compound & symmetry & method & E$_{form}$ [eV/atom] & experiment \\
\hline
niobium nickel boride (NbNiB$_2$) & No. 62 & r2SCAN & -0.67 & - \\
La$_2$InSbO$_7$ & No. 74 & r2SCAN & -2.73 & - \\
Ca$_3$Rh$_2$Ge$_3$O$_{12}$ & No. 230 & r2SCAN & -2.15 & - \\
Nd2BC & C2/m & r2SCAN+rVV10 & -0.41 & - \\
HfSiS & No. 129 & r2SCAN & -1.26 & - \\
La$_2$Cu(SeO$_3$)$_4$ & No. 14 & r2SCAN & -1.74 & - \\
strontium magnesium nickel fluoride (SrMgNiF$_6$) & No. 163 & r2SCAN+U & -3.45 & - \\
wurtz-kesterite Li$_2$ZnSnS$_4$ & - & r2SCAN & -1.05 & - \\
Cr5Al8 & R3m & r2SCAN & -0.05 & formation enthalpy -197 kJ/mol (γ2) \\
V2C & P-3m1 & r2SCAN & -0.56 & V2C (phase not stated): formation enthalpy -147.5 kJ/mol (298 K) \\
yttrium vanadium oxide (Y$_3$VO$_7$) & No. 20 & r2SCAN & -3.48 & - \\
Ba2FeSbO6 & Fm-3m & r2SCAN+U & -2.43 & - \\